Simulation summary

bilayer of a-Al2O3 on top of a-InGaZnO4, In atom (bonded to 6 O at 2.08 to 2.41 Å; 2.8 Å from the defect's centre; 0.7 Å into the amorphous InGaZnO4 from the interface) at an O vacancy with added N (charge +5; 1.9 Å into the amorphous InGaZnO4 from the interface) in a stack | r²SCAN ΔSCF on HSE06 geometries (remark: atoms' shifts narrowly missed their lab check; one small model of the interface; includes a wider rearrangement of the stack; an unsure alignment; atoms move off their sites; the passivant doesn't stay bonded at the defect) | In 3d core-level shift with respect to the mean binding energy in the interior of a-InGaZnO4 without the defect: 1.07 eV
t-Hf0.5Zr0.5O2 (101) slab in vacuum (P42/nmc, 5 cation layers), Miller indices w.r.t. a = 3.6, b = 3.6, c = 5.2 Å, alternating Hf/Zr planes, 1×(3O→2N) per face, 45 Å² cell | r²SCAN on r²SCAN+rVV10 geometries (remark: not checked against measurements; the bare film is only metastable; it may have no barrier to the lower form; only metastable) | ΔE_rxn for the bare film reacting with NH3 to release H2O, per 3 O exchanged for 2 N (negative = exothermic): 4.960 eV
hafnium(IV) silicate [#141], fluorine substituting for oxygen adjacent to fluorine substituting for oxygen (FO–FO), q = +1, S = 1/2, approximately C2 symmetry | PBEsol on HSE06 geometries (remark: this charge is never the stable one) | sum of F atomic spin populations: 0.22 electrons | sum of Hf atomic spin populations: 0.03 electrons | sum of O atomic spin populations: 0.21 electrons | sum of Si atomic spin populations: 0.54 electrons
O_i in a-In-Ga-O (In:Ga = 3:1), where, in charge state 0, a peroxide bond joins an O with 2.09 and 2.23 Å bonds to In and an O with 2.20 and 2.22 Å bonds to In, EF at the conduction band bottom, referenced to half the energy of O2 | HSE06 (remark: a learned potential made the glass; not checked against measurements, and a related check on crystals missed; one site in one model) | charged-state formation energy (q = -2): -0.15 eV
surface step Al(N(CH3)2)(EtCp)* → Al(EtCp)* + N(CH3)2* on the Al/Co-terminated CoAl(110) surface | harmonic transition-state theory on optB88-vdW//rev-vdW-DF2 (remark: the same calculation in rev-vdW-DF2 missed its lab check on barriers; an adsorbate's ring lies on the surface, and has nearly left its metal) | log10(kf/s⁻¹) at 200 °C: 5.2 | log10(kf/s⁻¹) at 300 °C: 6.6 | log10(kf/s⁻¹) at 400 °C: 7.7
amorphous phase of In-Ga-Zn-O with 1:3:2 cation stoichiometry, O atom (bonded to 3 Ga and 1 Zn; to 2 Ga and 1 Zn without the defect; 3.77 Å from the defect) at interstitial H (charge +1; as a hydroxyl; nearest metals Ga at 2.4 Å, Zn at 2.6 Å, In at 3.0 Å, Ga at 3.1 Å and Zn at 3.3 Å) | r²SCAN (remark: not checked against measurements; a learned potential made the glass; without the cell's charged background, about 0.2 eV higher per unit of positive charge; with the core hole its sign may differ) | initial-state O 1s binding energy relative to the average for oxygen in the defect-free film: 0.55 eV | change in the atom's initial-state O 1s binding energy on introducing the defect: 0.24 eV
β-Si3N4(0001) with 6.0 NH2 and 6.0 NH per nm², band of the Si-N stretch of NH2 bonded to Si (mixed with the motion of the slab's own bonds; rock of NH2 bonded to Si; 7 modes per cell) at the reacting site after the step N-MoF5* + N2H4 → N-MoF4(NHNH2)* + HF (earlier: MoF6 binds at N-H and loses F as HF; one surface proton had also moved), 1.5 nm² cell | r²SCAN+rVV10 (remark: not checked against measurements; the product may have lower forms) | infrared intensity per cell for polarization perpendicular to the surface: 54 km/mol
wurtzite ZnO [P63mc], Cu on Zn's site next to Li on Zn's site, charge -1, spin 1/2, about Cs symmetry | DD-PBE0 on HSE06 geometries | sum of Cu atomic spin populations: 0.78 electrons | sum of Li atomic spin populations: 0.00 electrons | sum of O atomic spin populations: 0.21 electrons | sum of Zn atomic spin populations: 0.01 electrons
amorphous phase of In-Ga-Zn-O with 2:3:1 cation stoichiometry, O atom (bonded to 1 In and 3 Ga at 1.92 to 2.43 Å), no defects, quench #6 | HSE06 on r²SCAN geometries (remark: such values missed their lab check; a learned potential made the glass) | C_Q(¹⁷O): 2.68 MHz
reaction Ru(cod)(CO)3* + O* → Ru(CO)3* + cyclo[CH(O)CH2CH2CHCHCH2CH2CH]* on Ru(0001) precovered with 7.5 O per nm², 1.59 nm² cell, cod: 1,5-cyclooctadiene | harmonic transition-state theory on RPBE//rev-vdW-DF2 (remark: a ligand is bound by another atom than usual; the barrier may be far too high, as the path may not begin at the reactant's lowest pose; the path's real top is probably higher; only an estimate, as no saddle converged; may be too fast, as any rise to the separated fragments isn't counted) | common logarithm of the rate constant of the forward reaction in s⁻¹ per site, at 200 °C and unit coverages: -17.5 | common logarithm of the rate constant of the forward reaction in s⁻¹ per site, at 300 °C and unit coverages: -11.7 | common logarithm of the rate constant of the forward reaction in s⁻¹ per site, at 400 °C and unit coverages: -7.6
rutile titanium(IV) oxide, gold substituting for titanium (AuTi), charge -3, atom: Ti with 6 O at 1.82 to 2.01 Å, 3.6 Å from the defect | r²SCAN ΔSCF (remark: such values missed their lab check, which had only other elements; less sure, as charge may have moved towards the hole) | EB(Ti 2p) − EB(Ti 2p, perfect crystal): -0.92 eV | final-state contribution to the Ti 2p core-level shift relative to the perfect crystal: -0.49 eV
amorphous indium zinc oxide (5:1 In:Zn) with one O replaced by Cl, at an O site with original In–O bond lengths of 2.04, 2.11 and 2.15 Å | r²SCAN (remark: a learned potential made the glass; not checked against measurements; one site in one model) | Fermi level, counted upwards from the conduction band minimum, at which the ion takes two electrons and parts into a neutral O vacancy and a distant ion (charge +1): 1.03 eV
baddeleyite-type hafnium(IV) oxide, barium substituting for hafnium adjacent to an oxygen-site vacancy (BaHf–VO), charge -1, spin 1/2, on the O site with 3 Hf at a mean 2.08 Å, about C1 symmetry, nucleus: Hf with 6 O at 1.99 to 2.24 Å, 3.59 Å from the atom with the most spin | HSE06 | integrated spin magnetization in the atom's Voronoi volume: 0.212 electrons | atomic s spin population ρs (PAW sphere): 0.004 electrons | Np↑ − Np↓ in the atom's PAW sphere: 0.007 electrons | integrated d spin density inside the atomic PAW sphere: 0.105 electrons
Zr_B in free-standing monolayer h-BN | HSE06 | most stable charge state for EF at midgap: 0.00 e | q_max (stable charge states): 1 e | minimum stable charge state: -1 e
Mo((CH3)3CN)2Cl2 adsorbed on Mo(110) precovered with 9.1 CO per nm², 1.75 nm² cell | RPBE//rev-vdW-DF2 (remark: the same calculation in rev-vdW-DF2 missed its lab check on clean surfaces; the surface itself rearranges; the layer rearranges into a higher form than its reference, and a lower one may exist; it may split as it lands; a ligand has nearly left the adsorbed molecule) | energy of adsorption (negative = exothermic): 2.83 eV
α-aluminum(III) oxide, chlorine substituting for oxygen adjacent to lanthanum substituting for aluminum (ClO–LaAl), q = 0, S = 1/2, approximately C1 symmetry | DD-PBE0 on HSE06 geometries (remark: this charge is never the stable one) | sum of Al atomic spin populations: 0.28 electrons | sum of Cl atomic spin populations: 0.06 electrons | sum of La atomic spin populations: 0.31 electrons | sum of O atomic spin populations: 0.36 electrons
amorphous In-Ga-Zn oxide (In:Ga:Zn = 3:1:1), O atom (neighbours Ga at 1.82 Å (which has 4 O), In at 2.11 Å (6 O), In at 2.19 Å (5 O)), defect-free, quenched sample 7 | LAK ΔSCF on r²SCAN geometries (remark: not checked against measurements; a learned potential made the glass) | oxygen 1s core-level binding energy minus its mean value in the film without defects: 0.63 eV
alpha-germanium, carbon substitutional adjacent to a nitrogen substitutional (CGe–NGe), at the measured lattice, charge 0, spin 1/2, about C3v symmetry, nucleus: Ge with 4 Ge at 2.45 Å, 5.78 Å from the atom with the most spin, mean of 3 alike | DD-PBE0 on HSE06 geometries (remark: the isotropic part lacks core polarization) | isotropic hyperfine coupling A_iso of the ⁷³Ge nucleus: -2.84 MHz | ⁷³Ge axial hyperfine parameter b (defined by A∥ = a + 2b): -0.87 MHz
Al [Fm-3m], randomly placed Cu atoms on Al sites, 25.0 per 100 lattice sites, atoms at rest, averaged over directions | r²SCAN + Kubo-Greenwood on PBEsol geometries | residual electrical resistivity: 15.6 uOhm cm | concentration-normalised residual resistivity of the defects: 0.62 μΩ cm per % of sites
H interstitial near the a-Al2O3/β-Ga2O3(-201) interface, 0.2 Å into the β-Ga2O3 from interface 1, bonded to 1 O at charge +1, bonded to 3 Al at charge -1, Fermi level at the VBM of β-Ga2O3, against H2 molecules | HSE06 (remark: one site in one model; includes a wider rearrangement of the stack; not converged with the cell's size; not checked against measurements) | ΔHf (q = +1): -3.11 eV
molybdenum monocarbide [#187], gallium substituting for carbon (GaC), chemical potentials bounded by the elemental phases or spontaneous vacancy formation, competing compounds not considered | optB86b-vdW on r²SCAN geometries (remark: not checked against measurements) | Ga impurity formation energy in the Mo-rich limit, referenced to bulk Ga: 4.38 eV | Ga impurity formation energy in the C-rich limit, referenced to bulk Ga: 4.83 eV
reaction Hf(CH3O)(MeCp)2(CH3)* → Hf(CH3O)(MeCp)2* + CH3* on Hf/N-terminated HfN(100) | optB88-vdW//rev-vdW-DF2 (remark: this method puts whole depositions too far uphill) | reaction energy with each species adsorbed separately: -0.18 eV
α-gallium mononitride, iron substituting for gallium adjacent to lithium substituting for gallium (FeGa–LiGa), q = 0, S = 5/2, approximately C1 symmetry | r²SCAN on HSE06 geometries (remark: the ground state is unsure; may be spin-contaminated) | sum of Fe atomic spin populations: 3.53 electrons | sum of Ga atomic spin populations: 0.12 electrons | sum of Li atomic spin populations: 0.02 electrons | sum of N atomic spin populations: 1.33 electrons
the gas-phase ligand exchange Zn(C2H5)2 + Al(N(CH3)2)3 → Zn(N(CH3)2)(C2H5) + Al(N(CH3)2)2(C2H5) | ωB97M-V//ωB97X-D3(BJ) (remark: not checked against measurements) | molar reaction enthalpy ΔrH at T = 298 K: 49.9 kJ mol⁻¹ | Gibbs free energy of reaction at 100 °C and 1 bar: 39.9 kJ mol⁻¹ | Gibbs free energy of reaction at 200 °C and 1 bar: 37.6 kJ mol⁻¹ | Gibbs free energy of reaction at 300 °C and 1 bar: 35.2 kJ mol⁻¹ | Gibbs free energy of reaction at 400 °C and 1 bar: 32.9 kJ mol⁻¹